crystal  space group  case  theory  remark  formation energy E_f [eV]
Sc2In2GaN5  R3m, No. 160  neutral interstitial O, 30-atom simulation cell, with respect to the elemental phases  SevenNet-l3i5 (machine-learned potential)  -  -0.14
Fe2Co21B6  Fm-3m, No. 225  neutral native B interstitial, 29-atom simulation cell, with respect to the elemental phases  AM05  doubtful: it includes the strain energy of another functional's geometry  -0.72
Sn2SiGe3  P3m1, No. 156  neutral Si antisite on the Sn site (site 1 of 4), 36-atom simulation cell, with respect to the elemental phases  PET-OMat-S (machine-learned potential)  -  -0.05
ScCu2InO4  P2/m, No. 10  neutral In antisite on the Sc site, 32-atom simulation cell, with respect to the elemental phases  PBE  -  4.87
Ge5C  I-4m2, No. 119  neutral interstitial H, Ge-rich environment, 30 atoms per supercell  PBE  doubtful: it includes the strain energy of another functional's geometry  -0.25
zinc-blende AlP  F-43m, No. 216  neutral P vacancy, P-rich environment, 54 atoms per supercell  r²SCAN+D3(BJ)  -  4.87
ZrO2  P42/nmc  neutral O vacancy, 24-atom cell, O-rich  LDA  doubtful: it includes the strain energy of another functional's geometry  6.55
CaPdPb  P-62m, No. 189  neutral Pd vacancy (next to 3 Ca and 6 Pb), 27-atom simulation cell, with respect to the elemental phases  MACE-MPA-0 (machine-learned potential)  -  1.10
Li2ClBr  P4/mmm  neutral H interstitial, 32-atom cell, from the pure elements  PBE+D3(BJ)  doubtful: it includes the strain energy of another functional's geometry  2.44
Ba2CuO2Se  P4/mmm, No. 123  neutral native Ba interstitial, 24-atom simulation cell, with respect to the elemental phases  PBE  doubtful  0.95
LiMg2Pt  R-3m, No. 166  neutral Mg antisite on the Pt site, +2% biaxial (111) strain, 32-atom supercell, elemental reference states  r²SCAN+rVV10  doubtful: it includes the strain energy of another functional's geometry  2.62
Ta6InPb  Pm-3, No. 200  neutral In antisite on the Pb site, 32-atom simulation cell, with respect to the elemental phases  AM05  doubtful: it includes the strain energy of another functional's geometry  -0.56
KRbSn2O3  R-3m, No. 166  neutral Rb vacancy, 28-atom simulation cell, with respect to the elemental phases  LDA  doubtful: it includes the strain energy of another functional's geometry  3.29
β-Ti3Au  Pm-3n  neutral Ti vacancy, 32-atom cell, Au-rich  PBEsol  -  2.15
MgCdTi2O6  R3, No. 146  neutral Cd antisite on the Ti site (site 1 of 2), 40-atom simulation cell, with respect to the elemental phases  PBEsol  -  10.01
ZrSe3  P21/m, No. 11  neutral Zr vacancy, Se-rich environment, 32 atoms per supercell  r2SCAN  doubtful: it includes the strain energy of another functional's geometry  2.45
WMoSSe3  P3m1, No. 156  neutral Se vacancy (site 2 of 3), 24-atom simulation cell, with respect to the elemental phases  MACE-MPA-0+D3(BJ) (machine-learned potential)  -  2.80
TiZrN2  R-3m  neutral Ti vacancy, 28-atom cell, from the pure elements  MACE-MPA-0 (machine-learned potential)  -  3.29
GeSi5N8  I-4  neutral Si vacancy (site 2 of 2), 28-atom cell, from the pure elements  r²SCAN+D3(BJ)-ATM  doubtful: it includes the strain energy of another functional's geometry  10.25
BaPbNb2O6  P4/mmm, No. 123  neutral O vacancy (site 2 of 2), 30-atom simulation cell, with respect to the elemental phases  MACE-MPA-0 (machine-learned potential)  -  4.54
SiO2  P1  neutral O vacancy (site 1 of 8), 24-atom cell, Si-rich  PBEsol  -  1.35
AlBN2  P3m1  neutral B-on-Al antisite (site 2 of 2), under -2% of biaxial strain in the (0001) plane (on the ordered crystal's own axes), 32-atom cell, from the pure elements  PBE  doubtful: it includes the strain energy of another functional's geometry  -0.41
MnP-type PdSi  Pnma  neutral Pd interstitial, 32-atom cell, Si-rich  PET-OMat-S (machine-learned potential)  -  2.02
Y2ScAlN4  R3m, No. 160  neutral Sc vacancy, 32-atom simulation cell, with respect to the elemental phases  PBEsol  doubtful  9.58